First-principles data

tetragonal silver tetraiodomercurate(II)
functional: r2SCAN and r2SCAN+rVV10
remark: signs depend on the cell's orientation
linear electrooptic coefficient r41 (electronic only): -4.51 pm/V
linear electrooptic coefficient r63 (electronic only): -4.49 pm/V
linear electrooptic coefficient r51 (electronic only): 0.77 pm/V
linear electrooptic coefficient r13 (electronic only): 0.77 pm/V

alpha-strontium aluminate
functional: r2SCAN
remark: signs depend on the cell's orientation
linear electrooptic coefficient r22 (electronic only): -0.01 pm/V
linear electrooptic coefficient r32 (electronic only): 0.13 pm/V
linear electrooptic coefficient r52 (electronic only): -0.01 pm/V
linear electrooptic coefficient r12 (electronic only): -0.02 pm/V
linear electrooptic coefficient r61 (electronic only): -0.02 pm/V
linear electrooptic coefficient r43 (electronic only): 0.12 pm/V

Sr<sub>2</sub>LaNbN<sub>4</sub> (space group Pmn2<sub>1</sub>)
functional: r2SCAN
remark: signs depend on the cell's orientation
linear electrooptic coefficient r33 (electronic only): 2.40 pm/V
linear electrooptic coefficient r23 (electronic only): -1.11 pm/V
linear electrooptic coefficient r13 (electronic only): -0.74 pm/V
linear electrooptic coefficient r42 (electronic only): -1.01 pm/V
linear electrooptic coefficient r51 (electronic only): -0.77 pm/V

AgScCr<sub>2</sub>O<sub>8</sub> (space group I-4m2)
functional: r2SCAN
remark: signs depend on the cell's orientation
linear electrooptic coefficient r13 (electronic only): 8.38 pm/V
linear electrooptic coefficient r51 (electronic only): 7.71 pm/V

Cd<sub>3</sub>Te<sub>2</sub>Se (space group Cc)
functional: r2SCAN and r2SCAN+rVV10
remark: signs depend on the cell's orientation
linear electrooptic coefficient r33 (electronic only): 5.05 pm/V
linear electrooptic coefficient r21 (electronic only): 3.58 pm/V
linear electrooptic coefficient r11 (electronic only): -3.52 pm/V
linear electrooptic coefficient r62 (electronic only): 3.56 pm/V
linear electrooptic coefficient r42 (electronic only): -2.51 pm/V
linear electrooptic coefficient r23 (electronic only): -2.53 pm/V

BaGaAlO4 (space group C2)
functional: r2SCAN
remark: signs depend on the cell's orientation
linear electrooptic coefficient r32 (electronic only): -0.51 pm/V
linear electrooptic coefficient r43 (electronic only): -0.50 pm/V
linear electrooptic coefficient r61 (electronic only): 0.19 pm/V
linear electrooptic coefficient r22 (electronic only): 0.23 pm/V
linear electrooptic coefficient r52 (electronic only): 0.17 pm/V
linear electrooptic coefficient r41 (electronic only): 0.16 pm/V

diindium tritelluride (space group I4<sub>1</sub>md)
functional: r2SCAN and r2SCAN+rVV10
remark: signs depend on the cell's orientation
linear electrooptic coefficient r33 (electronic only): -1.94 pm/V
linear electrooptic coefficient r13 (electronic only): 0.69 pm/V
linear electrooptic coefficient r51 (electronic only): 0.75 pm/V

W<sub>3</sub>MoSe<sub>2</sub>S<sub>6</sub> (space group P-6m2)
functional: r2SCAN and r2SCAN+rVV10
remark: signs depend on the cell's orientation
linear electrooptic coefficient r22 (electronic only): -0.19 pm/V